Crystal	Case	Functional	Remark	Segregation energy from a substitutional site in bulk NiAl (negative if bound) (most stable site) [eV]
NiAl (CsCl prototype), Σ3 (111)[1-10] symmetric tilt grain boundary, Zr on Al site	solute concentration at the boundary of 1 atom/0.57 nm²	DFT-r2SCAN	not checked against measurements	-1.05